- Zn substituting for Ti at the (113) twin boundary in C54 TiSi2, 1.4 solute atoms per nm², with a the shortest axis and c the longest: PBEsol (remark: not checked against measurements) ΔE$_{seg}$, most stable site, referenced to the like site in bulk TiSi$_2$ (negative for binding) -1.64 eV